Compound	System	Method	Remark	Result
Al_Si substitutional defect at the (101) twin boundary of MnP-type NiSi	1.98 solute atoms per nm²	r²SCAN	a lower structure may exist	minimum Al-Ni internuclear distance 2.39 Å; minimum Al-Si internuclear distance 2.71 Å; Bader charge of the Al solute 1.95 e; extra boundary-normal displacement of the grains compared with the clean boundary (positive = expansion) 0.02 Å
amorphous In-Ga oxide (In:Ga = 2:1)	O atom (bonded to 4 In and 1 Ga at 2.22 to 2.39 Å), defect-free, quenched sample 7	r²SCAN	such values missed their lab check; a learned potential made the glass	¹⁷O quadrupolar coupling constant C_Q 2.13 MHz; η (EFG) 0.76